compound & case & method & remark & ²H QCC (C_Q) [MHz] & asymmetry η$_{Q}$ of the quadrupole coupling tensor \\
\hline
low-density non-crystalline InGaZnO$_{4}$ (mass density 5.24 g/cm³) & H atom (of a hydroxyl; nearest O at 0.974 and 2.39 Å; its O has Ga at 1.94 Å (which has 4 O), Zn at 2.11 Å (4 O), In at 2.24 Å (6 O)) at interstitial H (charge +1; as a hydroxyl; nearest metals Ga at 2.3 Å, Zn at 2.6 Å, In at 2.6 Å, Zn at 3.1 Å and Zn at 3.4 Å) & HSE06 on r2SCAN geometries & such values missed their lab check, which had only other elements; a learned potential made the glass & 0.276 & 0.07 \\